DFT results

Task: estimate the DFT-r2SCAN result for Hf0.25Zr0.75O2 with the monoclinic P21/c structure, La acceptors on 12.5% of the cation sublattice, O-site vacancies (3.12%) providing charge compensation (zero stress, one Zr21Hf7La4O62 special quasirandom structure (SQS)) (remark: not checked against measurements).
Answer: mean high-frequency relative permittivity 4.68

Task: estimate the DFT (LDA) result for monoclinic (P21/c) ZrO2 with N on 1.56% of the anion sites and H on 1.56% of the anion sites (stress-free, Zr32O62NH cell) (remark: not checked against measurements).
Answer: mean high-frequency relative permittivity 5.36

Q: What does DFT-PBEsol give for monoclinic Hf0.5Zr0.5O2 of space group P21/c doped with Ta at a 12.5% cation-site fraction and N at a 6.25% anion-site fraction (zero stress, one Hf14Zr14Ta4O60N4 special quasirandom structure (SQS)) (remark: not checked against measurements)?
A: The mean high-frequency relative permittivity is 5.50.

Task: estimate the DFT-PBEsol result for monoclinic (P21/c) Hf0.5Zr0.5O2 with C on 3.12% of the anion sites and compensating vacancies on 3.12% of the O sites (stress-free, one quasi-random Hf16Zr16C2O60 cell) (remark: not checked against measurements).
Answer: mean high-frequency relative permittivity 5.39

Task: estimate the DFT-PBEsol result for P21/c HfO2 with 3.12% of the cations replaced by Ca and 3.12% by Mo (zero stress, one Hf30CaMoO64 special quasirandom structure (SQS)) (remark: not checked against measurements).
Answer: mean high-frequency relative permittivity 5.10

Q: What does r²SCAN+rVV10 give for P21/c Hf0.5Zr0.5O2 with 3.12% of the cations replaced by Ca and 6.25% by Ta (zero stress, one Zr15Hf14Ta2CaO64 special quasirandom structure (SQS)) (remark: not checked against measurements)?
A: The mean high-frequency relative permittivity is 4.77.

Q: What does r²SCAN+rVV10 give for P21/c HfO2 with 3.12% of the cations replaced by Sr and 3.12% by W (zero stress, one Hf30SrWO64 special quasirandom structure (SQS)) (remark: not checked against measurements)?
A: The mean high-frequency relative permittivity is 4.65.

Q: What does r²SCAN+rVV10 give for lanthanum- and hydrogen-doped tetragonal ZrO2 (space group P42/nmc) with La on 3.12% of the cation sites and H on 1.56% of the anion sites (zero stress, one Zr31LaO63H special quasirandom structure (SQS)) (remark: not checked against measurements)?
A: The mean high-frequency relative permittivity is 5.10.

Task: estimate the DFT-HSE06 result for HfO2 with the monoclinic P21/c structure, Tb acceptors on 18.8% of the cation sublattice, O-site vacancies (4.69%) providing charge compensation (zero stress, one Hf26Tb6O61 special quasirandom structure (SQS)) (remark: not checked against measurements).
Answer: mean high-frequency relative permittivity 4.12

Task: estimate the r²SCAN+rVV10 result for t-phase ZrO2 (space group P42/nmc) with 6.25 cation% Ca and 12.5 cation% Nb (zero stress, one Zr26Nb4Ca2O64 special quasirandom structure (SQS)) (remark: not checked against measurements; the cell is held, and may deform if free).
Answer: mean high-frequency relative permittivity 5.14

Task: estimate the r²SCAN+rVV10 result for monoclinic (P21/c) HfO2 with Mg on 3.12% of the cation sites and Mo on 3.12% of the cation sites (stress-free, one quasi-random Hf30MgMoO64 cell) (remark: not checked against measurements).
Answer: mean high-frequency relative permittivity 4.70

Q: What does DFT (LDA) give for monoclinic (P21/c) HfO2 with La on 6.25% of the cation sites and P on 6.25% of the cation sites (stress-free, one quasi-random Hf28La2P2O64 cell) (remark: not checked against measurements)?
A: The mean high-frequency relative permittivity is 4.83.

Task: estimate the DFT-HSE06 result for Pca2₁ ZrO2 with Ge on 6.25% and Ce on 6.25% of the cation sites (zero stress, one Zr28Ge2Ce2O64 special quasirandom structure (SQS)) (remark: not checked against measurements; the polar phase is strongly distorted).
Answer: mean high-frequency relative permittivity 4.69

Task: estimate the DFT-r2SCAN result for lanthanum- and fluorine-doped tetragonal HfO2 (space group P42/nmc) with La on 12.5% of the cation sites and F on 6.25% of the anion sites (zero stress, one Hf28La4O60F4 special quasirandom structure (SQS)) (remark: not checked against measurements; the tetragonal cell is distorted, and is tetragonal only on average).
Answer: mean high-frequency relative permittivity 4.57

Task: estimate the DFT-HSE06 result for t-phase ZrO2 (space group P42/nmc) with 12.5 cation% Sc and 6.25 cation% W (zero stress, one Zr26Sc4W2O64 special quasirandom structure (SQS)) (remark: not checked against measurements; the tetragonal cell is distorted, and is tetragonal only on average).
Answer: mean high-frequency relative permittivity 4.72

Task: estimate the DFT-r2SCAN result for t-phase ZrO2 (space group P42/nmc) with 6.25 cation% Zn and 6.25 cation% W (zero stress, one Zr28Zn2W2O64 special quasirandom structure (SQS)) (remark: not checked against measurements; the tetragonal cell is distorted, and is tetragonal only on average).
Answer: mean high-frequency relative permittivity 5.07